Computed values

We ran ωB97X-D3(BJ) on the encounter complex in the gas-phase protolytic reaction of NbF4I with HI yielding NbF3I2 and HF (spin-zero state) and found that its Nb-F distance (bond that the reaction breaks) is 1.86 Å, its Nb-F Mayer bond order (bond that the reaction breaks) is 0.94, its H-I distance (bond that the reaction breaks) is 1.61 Å, its H-I Mayer bond order (bond that the reaction breaks) is 0.97, its Nb-I distance (bond that the reaction forms) is 3.15 Å and its Nb-I Mayer bond order (bond that the reaction forms) is 0.34.